DFT results

Crystal & Symmetry & Case & Theory & Néel point from a spin-model fit to magnetic orders [K] \\
\hline
KCoO2 & I-42d & transition: Néel & r2SCAN+U fit to orders, Monte Carlo & 680 \\